Q: What does DFT-r2SCAN give for ordered LiCl0.5I0.5 in I-42d, No. 122?
A: The frequency of the lowest Γ-point optical mode (negative values denote imaginary frequencies) is 59.74 cm-1, the average electronic part of the relative permittivity is 2.809, the directionally averaged long-wavelength refractive index is 1.676 and the birefringence (n_e − n_o) is 0.007.

Task: estimate the PET-OMat-S (machine-learned potential) result for BeCdSe2 in Cm.
Answer: frequency of the lowest Γ-point optical mode (negative values denote imaginary frequencies) 39.56 cm-1

Q: What does SevenNet-0 (machine-learned potential) give for Ga4NP2As in Cm, No. 8 (biaxially strained by +2.4% in the (001) plane)?
A: The frequency of the lowest Γ-point optical mode (negative values denote imaginary frequencies) is 62.05 cm-1.

Q: What does DFT-PBEsol give for BeHgGeTe4 in I-4, No. 82?
A: The frequency of the lowest Γ-point optical mode (negative values denote imaginary frequencies) is 44.57 cm-1.

Task: estimate the DFT-PBEsol result for Zr2VAl3 in R-3m, No. 166 (under uniaxial strain of -2.4% in the [0001] direction).
Answer: frequency of the lowest Γ-point optical mode (negative values denote imaginary frequencies) 132.1 cm-1

Task: estimate the PET-OMAD-S (machine-learned potential) result for V3MoN4 in P-6m2, No. 187.
Answer: frequency of the lowest Γ-point optical mode (negative values denote imaginary frequencies) 267.0 cm-1

Task: estimate the DFT-r2SCAN result for magnesium metasilicate in C2/m, No. 12 (biaxially strained by +0.8% in the (001) plane).
Answer: frequency of the lowest Γ-point optical mode (negative values denote imaginary frequencies) 155.1 cm-1, average lattice thermal conductivity at 300 K 27.07 W/(m·K) and isotropic average of the lattice thermal conductivity tensor at 300 K in the absence of isotopic disorder 27.63 W/(m·K)
When unstrained MgSiO3 (enstatite, Pbca) is measured, the thermal conductivity is 4.5 W/(m K) (298 K, average of literature measurements, mostly 20-35 C).

Task: estimate the DFT-HSE06 result for Ga2SbB2P5 in Cm, No. 8.
Answer: frequency of the lowest Γ-point optical mode (negative values denote imaginary frequencies) 61.32 cm-1